First-principles data

According to PET-OMat-S (machine-learned potential), Ti5Pd [P4/mmm] has a bulk modulus B$_{0}$ of 114 GPa.

At the PET-OMat-S (machine-learned potential) level, Ba$_{2}$Co$_{3}$O$_{5}$ [Immm] shows a bulk modulus B$_{0}$ of 82 GPa.

At the DFT (PBEsol) level, CsH$_{4}$KPd [I-4m2] shows a bulk modulus B$_{0}$ of 14 GPa.

At the PET-MAD-S 1.6 (machine-learned potential) level, OsRu$_{3}$Se$_{4}$Te$_{4}$ [C2/m] shows a bulk modulus B$_{0}$ of 111 GPa.

At the DFT (PBEsol) level, WRh3Al2 [P4/mmm] shows a bulk modulus B$_{0}$ of 247 GPa.

At the DFT (PBEsol) level, Al$_{2}$C$_{3}$MgNb$_{6}$ [Cm] (remark: doubtful: it relaxed to a cell whose proportions differ from the given one's by over 8%) shows a bulk modulus B$_{0}$ of 166 GPa.

At the PET-MAD-S 1.6 (machine-learned potential) level, GeN$_{8}$Sn$_{5}$ [R-3m] shows a bulk modulus B$_{0}$ of 188 GPa.

At the DFT (PBEsol) level, Hf4Fe2PdPtSb4 [I-4] shows a bulk modulus B$_{0}$ of 150 GPa.

At the PET-OMAD-S+D3(BJ) (machine-learned potential) level, Cs$_{4}$MgP$_{2}$ [R-3m] shows a bulk modulus B$_{0}$ of 15 GPa.

According to MACE-MPA-0 (machine-learned potential), IrRu$_{4}$Sc$_{6}$ [Imm2] has a bulk modulus B$_{0}$ of 123 GPa.

At the PET-MAD-S 1.6 (machine-learned potential) level, PtTe$_{2}$Ti$_{6}$ [P-62m] shows a bulk modulus B$_{0}$ of 129 GPa.

According to Stillinger-Weber (force field), HgSe$_{4}$Zn$_{3}$ [Cm] has a bulk modulus B$_{0}$ of 67 GPa.